Simulation summary

the reaction C2H2* → CHC* + H* on Mo(110) precovered with 10.7 O per nm², 1.12 nm² cell by harmonic transition-state theory on r2SCAN+rVV10//rev-vdW-DF2 (remark: the same calculation in rev-vdW-DF2 missed its lab check on clean surfaces' barriers; the layer has a lower arrangement that the search missed; the layer rearranges into a higher form than its reference, and a lower one may exist) → log10 of the forward rate constant in s⁻¹ (200 °C) -1.8, log10 of the forward rate constant in s⁻¹ (300 °C) 0.9, log10 of the forward rate constant in s⁻¹ (400 °C) 2.8
the reaction Zn(C2H5)* + IrF6* → Zn(C2H5)F* + IrF5* on Ir(111) by harmonic transition-state theory on optB88-vdW//rev-vdW-DF2 (remark: the same calculation in rev-vdW-DF2 missed its lab check on barriers; a lower minimum lies just before the saddle) → log10 of the forward rate constant in s⁻¹ (200 °C, per site at unit coverages) 6.5, log10 of the forward rate constant in s⁻¹ (300 °C, per site at unit coverages) 7.6, log10 of the forward rate constant in s⁻¹ (400 °C, per site at unit coverages) 8.4
the reaction H2* → 2 H* on Ru(0001) precovered with 1.3 dmpd per nm², 1.59 nm² cell, dmpd: 2,4-dimethylpentadienyl by harmonic transition-state theory on r2SCAN+rVV10//rev-vdW-DF2 (remark: the same calculation in rev-vdW-DF2 missed its lab check on clean surfaces' barriers) → log10 of the forward rate constant in s⁻¹ (200 °C) 12.5, log10 of the forward rate constant in s⁻¹ (300 °C) 12.6, log10 of the forward rate constant in s⁻¹ (400 °C) 12.7, log10 of the backward rate constant in s⁻¹ (300 °C, per site at unit coverages) 7.6, log10 of the reaction probability per collision from the gas (300 °C, if the layer doesn't block it) 0.0
the reaction CH3CHCH* → CH3CCH* + H* on Rh(111) by harmonic transition-state theory on RPBE//rev-vdW-DF2 → log10 of the forward rate constant in s⁻¹ (200 °C) 10.5, log10 of the forward rate constant in s⁻¹ (300 °C) 10.9, log10 of the forward rate constant in s⁻¹ (400 °C) 11.2, log10 of the backward rate constant in s⁻¹ (300 °C, per site at unit coverages) 6.8